DFT results

[r2SCAN+D3(BJ)] ordered W0.75Mo0.25S0.5Se1.5 [P3m1, trigonal]: a = 3.263 Å, unit cell dimension c = 25.81 Å, density ρ = 8.271 g/cm3, average nearest-neighbor distance = 2.497 Å, minimum first-shell coordination distance d_min of Se = 2.517 Å, maximum first-shell Se–neighbour separation r_max = 2.522 Å